crystal	space group	case	theory	remark	specific surface energy [J m⁻²]
Sc₂GeTe	R3m	(112̄0) face, 5.9 Å thick	HSE06	doubtful: it includes the strain energy of another functional's geometry	1.20